Computed values

Within vdW-DF3-opt1, InGeTe3 (space group P-31m) is found to have a formation energy of -0.17 eV/atom.

Ga2AlNAs2 (space group P3m1) was studied in HSE06, where its formation energy equals -0.24 eV/atom.

Within MACE-MPA-0 (machine-learned potential), intermetallic Ca5Ga (space group P4/mmm) is found to have a formation energy of -0.16 eV/atom.

Within PBEsol, URuSn (space group P-62m) is found to have a formation energy of -0.18 eV/atom.

HfRuSi (space group Pnma) was studied in HSE06 (remark: doubtful: it includes the strain energy of another functional's geometry), where its formation energy equals -1.08 eV/atom.

Within WC, intermetallic YZr3Al8 (space group P3m1) (remark: doubtful: it includes the strain energy of another functional's geometry) is found to have a formation energy of -0.53 eV/atom.

potassium nickel oxide (K4NiO4) (space group C2/m) was studied in PBEsol, where its formation energy equals -1.15 eV/atom.

Ga6PSb4As (space group C2) was studied in r2SCAN, where its formation energy equals -0.29 eV/atom.

Within PBEsol, yttrium germanide (YGe3) (space group Cmcm) is found to have a formation energy of -0.54 eV/atom.

Within r²SCAN+rVV10, SrRu2O6 (space group P-31m) (remark: doubtful: it includes the strain energy of another functional's geometry) is found to have a formation energy of -1.65 eV/atom.

intermetallic Ta2W9Mo (space group P-3m1) was studied in PBEsol, where its formation energy equals -0.07 eV/atom.

Within r2SCAN, BaCuAs (space group P213) is found to have a formation energy of -0.85 eV/atom.

RhAl4Ge (space group I41/amd) was studied in MACE-MPA-0 (machine-learned potential), where its formation energy equals -0.41 eV/atom.

Within PBEsol, intermetallic Zr2In (space group P63/mmc) is found to have a formation energy of -0.31 eV/atom.

Ag6SiSO8 (space group I41/amd) was studied in r2SCAN, where its formation energy equals -1.11 eV/atom.

Within PBEsol, hafnium vanadium molybdenum silicide (Hf2VMo3Si3) (space group Amm2) is found to have a formation energy of -0.57 eV/atom.

Within r²SCAN+D3(BJ)-ATM+SOC, copper aluminum germanide (CuAlGe) (space group F-43m) is found to have a formation energy of -0.07 eV/atom.

Within PBEsol, TiNbCN (space group I41md) is found to have a formation energy of -1.22 eV/atom.

Within PET-MAD-S 1.6 (machine-learned potential), MgLaAu2Zn2 (space group P-3m1) is found to have a formation energy of -0.61 eV/atom.

Within PBEsol, titanium molybdenum carbide (TiMoC2) (space group R-3m) is found to have a formation energy of -0.54 eV/atom.

potassium sodium mercury bromide (KNaHg2Br6) (space group R-3) was studied in r²SCAN+SOC (remark: doubtful: it includes the strain energy of another functional's geometry), where its formation energy equals -1.18 eV/atom.

Within PBEsol, intermetallic Zr2Zn3 (space group Fdd2) is found to have a formation energy of -0.26 eV/atom.

Within optB88-vdW, Pt4S3Se5 (space group Cm) (remark: doubtful: it includes the strain energy of another functional's geometry) is found to have a formation energy of -0.39 eV/atom.

indium aluminum telluride (InAlTe2) (space group R3m) was studied in PBEsol, where its formation energy equals -0.30 eV/atom.

Within LDA, magnesium ruthenium rhodium silicide (MgRuRhSi) (space group F-43m) (remark: doubtful: it includes the strain energy of another functional's geometry) is found to have a formation energy of -0.61 eV/atom.

Within r²SCAN+rVV10, Hf2ReS3Se2Te (space group Cm) is found to have a formation energy of -1.09 eV/atom.

Within r2SCAN, intermetallic NiCu2AgAl (space group Pm) is found to have a formation energy of 0.10 eV/atom.

Within PBEsol, zirconium rhodium arsenide (ZrRhAs) (space group P-62m) is found to have a formation energy of -1.07 eV/atom.

yttrium bismuth telluride (Y3BiTe2) (space group C2/m) was studied in r²SCAN+SOC (remark: doubtful: it includes the strain energy of another functional's geometry), where its formation energy equals -1.41 eV/atom.

Within r2SCAN, intermetallic Co2PdCu3Sn2 (space group Fmmm) (remark: doubtful) is found to have a formation energy of 0.01 eV/atom.

K4LiCuAsSb (space group Cm) was studied in PBEsol+D3, where its formation energy equals -0.40 eV/atom.

Within r²SCAN+D3(BJ), tantalum selenide (Ta7Se12) (space group C2/m) is found to have a formation energy of -0.91 eV/atom.